| formula | space group | functional | lowest ω_opt(Γ) (< 0 if imaginary) [cm^-1] |
|---|---|---|---|
| ScIn2S4 | Imma, orthorhombic | MACE-MPA-0 (machine-learned potential) | 37.67 |
| C4HClN2S2 | P2_1/c, monoclinic | HSE06+D3(BJ) | 24.45 |
| TaNbCo4Mo2 | P-4m2, tetragonal | PET-OMat-S (machine-learned potential) | 46.86 |
| cubic titanium trialuminide | - | DFT (r2SCAN) | 272.1 |
| Fe3Al5 | P4/mmm, tetragonal | DFT (PBEsol) | 133.9 |
| o-MAX TiMo2AlC2 | - | MACE-MPA-0 (machine-learned potential) | 62.68 |
| B7NP3As3 | R3m | SevenNet-0 (machine-learned potential) | -345.8 |
| Ca4MgIn3 | R-3m, rhombohedral | PET-OMat-S (machine-learned potential) | 50.29 |
| Cs2NaVI6 | P-3m1, trigonal | DFT (PBEsol) | 24.31 |
| YSc2AlC | P4/mmm, tetragonal | hybrid DFT (HSE06) | 149.9 |
| Cu5PO4Te | P4/nmm, tetragonal | DFT (PBEsol) | -54.57 |
| Li2InAlS2TeSe | P1, triclinic | PET-MAD-S 1.6 (machine-learned potential) | 46.17 |
| LiAu4 | Immm, orthorhombic | SevenNet-l3i5 (machine-learned potential) | 39.72 |
| Sr3CoN3 | Cmcm, orthorhombic | MACE-MPA-0 (machine-learned potential) | 78.01 |
| Be2Si2P3As | C2, monoclinic | PET-OMAD-S (machine-learned potential) | 146.7 |
| Ti4TaAl5 | P4/mmm, tetragonal | MACE-MPA-0 (machine-learned potential) | 63.44 |